Simulation summary

Formula & Space group & Case & Method & Result \\
\hline
TiGe$_{2}$O$_{6}$ & P4$_{2}$/mnm & temperature: 300, grain: 20 & HSE06 & BTE-predicted c-direction phonon thermal conductivity κ$_{ph}$ at 300 K in HSE06 21.30 W/m-K \\
W2MoO9 & P2 & - & HSE06 & net magnetization 0.0 μB per atom \\
Mg$_{2}$W$_{3}$O$_{8}$ & P6$_{3}$mc & - & r2SCAN+U & ρ$_{calc}$ 8.40 g cm⁻³; energy relative to the most stable decomposition products 81 meV per atom \\
KBa$_{2}$SnSbH$_{2}$(CN$_{2}$) & P3m1 & - & r2SCAN+rVV10 & ρ$_{calc}$ 3.89 g cm⁻³; cohesion energy 4.00 eV per atom \\
In4SnTe4 & I-4 & temperature: 300 & Boltzmann equation in r2SCAN+rVV10 & r2SCAN BTE lattice thermal conductivity at 300 K, averaged over x, y and z 2.71 W/m-K; smallest principal value of the lattice thermal conductivity tensor at 300 K from the Boltzmann transport equation with r²SCAN 2.32 W/m-K; ratio of largest to smallest principal lattice thermal conductivity at 300 K from the phonon Boltzmann equation at the r²SCAN level 1.25; average phonon broadening relative to mode frequency at 300 K from the BTE with the r2SCAN functional 1.40 %; relative coherence contribution to the lattice thermal conductivity at 300 K (BTE, r2SCAN) 2.00 % \\
Ca$_{7}$Pb$_{6}$La$_{2}$Ge$_{6}$Si$_{3}$O$_{34}$ & Pm & - & DD-RSH-CAM with spin-orbit coupling & theoretical energy gap 5.1 eV \\
TaMo$_{2}$ & P4/mmm & - & the Boltzmann equation for a metal (on r2SCAN's electron-phonon coupling, with PBEsol's spin-orbit correction) & electronic mean free path ℓ at T = 300 K from r²SCAN, with any spin–orbit coupling correction included 19.2 nm; ρ$_{ph}$(300 K) 5.13 micro-ohm cm; r2SCAN square-wire resistivity ρ (w = 8 nm, T = 300 K, any SOC correction included) 16.4 micro-ohm cm; r2SCAN Drude scattering time τ of electrons at 300 K, including any SOC correction 21.0 fs; resistivity along the most resistive direction divided by that along the least resistive (r²SCAN, any spin-orbit correction included) 1.24; minimum over directions of the phonon-limited resistivity ρ at 300 K (r2SCAN, with SOC correction if any) 4.80 micro-ohm cm \\
Ca$_{2}$Mg$_{2}$Cu$_{3}$Zn$_{12}$ & R$\bar{3}$m & - & r2SCAN & incompressibility 81 GPa \\